{"formula": "LiYMgWO6", "sg": "P21, monoclinic", "xc": "PBE0", "magnetic moment [μB/atom]": 0.00}
{"formula": "Mg2SbN3", "sg": "C2/m", "xc": "DFT (r2SCAN)", "magnetic moment [μB/atom]": 0.00}
{"formula": "Rb2SiAs2", "sg": "Ibam, orthorhombic", "xc": "hybrid DFT (HSE06)", "magnetic moment [μB/atom]": 0.00}
{"formula": "CuNiV4O12", "sg": "P-1", "xc": "r²SCAN+U", "magnetic moment [μB/atom]": 0.00}